glassy Hf2Si2O5N2, reaction Hf-N + HF → Hf-F + H-N of one molecule with one Hf-N bond, at one 2.22 Å bond picked as typical, with the attacked Hf bonded to 3 O and 4 N, and the leaving N to 4 Hf at angles of 94°, 112° and 113° to the bond, in the product by r2SCAN+rVV10 (remark: a learned potential made the glass; other bonds change too; the molecule splits at another bond first; the attacked bond doesn't fully break) → r(Hf_attacked–N_leaving) 2.30 Å, Hf(attacked)–F(molecule) distance 2.26 Å, separation of the migrating hydrogen from the molecule-derived fluorine 3.05 Å, distance between the leaving-group nitrogen and the transferring hydrogen 1.05 Å